First-principles data

Calculations on intermetallic NbV (space group Cmmm, no. 65) with PBE yield a maximum first-shell bond length around niobium of 3.209 Å. Calculations on the hafnium zirconium niobium oxide Hf2ZrNbO8 (space group Amm2, no. 38) ((010) in-plane biaxial strain of +1%) with PBEsol yield a maximum first-shell bond length around niobium of 2.375 Å and an out-of-plane strain normal to (010) of -0.804 %. Calculations on niobium pentoxide (Nb2O5) (space group Pmmn, no. 59) (-2% uniaxial deformation along [001]) with PBEsol yield a maximum first-shell bond length around niobium of 2.201 Å and a strain averaged over the two transverse directions of 0.335 %. With LDA, we obtain for the hafnium tantalum niobium nitride HfTaNb2N4 (space group Pmm2, no. 25) ((001) in-plane biaxial strain of -1%) a maximum first-shell bond length around niobium of 2.205 Å and an out-of-plane strain normal to (001) of 0.692 %. Calculations on intermetallic YNb (space group Cm, no. 8) (-3% uniaxial deformation along [100]) with PBE yield a maximum first-shell bond length around niobium of 3.365 Å and a strain averaged over the two transverse directions of 1.325 %. With PBE, we obtain for barium iron niobate (Ba2FeNbO6) (space group Amm2, no. 38) ((001) in-plane biaxial strain of +1.6%) a maximum first-shell bond length around niobium of 2.105 Å and an out-of-plane strain normal to (001) of -0.900 %. Calculations on the niobium tungsten oxide Nb3WO8 (space group Immm, no. 71) (-0.5% uniaxial deformation along [010]) with PBEsol yield a maximum first-shell bond length around niobium of 2.075 Å and a strain averaged over the two transverse directions of 0.105 %. With PBEsol, we obtain for the titanium niobium silicide TiNbSi2 (space group Immm, no. 71) (-2.4% uniaxial deformation along [010]) a maximum first-shell bond length around niobium of 2.871 Å and a strain averaged over the two transverse directions of 0.581 %. Calculations on TaNb3N4 (space group Imm2) (+2.4% biaxial strain in the (001) plane) with PBEsol yield a maximum first-shell bond length around niobium of 2.237 Å and an out-of-plane strain normal to (001) of -1.497 %. Calculations on the niobium tungsten molybdenum selenide NbW2MoSe8 (space group Imm2, no. 44) (at a pressure of 1.5 GPa) with PBE+D3(BJ) yield a maximum first-shell bond length around niobium of 2.562 Å and a relative volume change of -2.613 %. With r2SCAN, we obtain for HfZr4NbN6 (space group Cm) (+3% biaxial strain in the (001) plane) a maximum first-shell bond length around niobium of 2.331 Å and an out-of-plane strain normal to (001) of -1.688 %. With r2SCAN, we obtain for the niobium titanium molybdenum nitride NbTiMoN3 (space group Amm2, no. 38) ((001) in-plane biaxial strain of -1.6%) a maximum first-shell bond length around niobium of 2.180 Å and an out-of-plane strain normal to (001) of 0.838 %.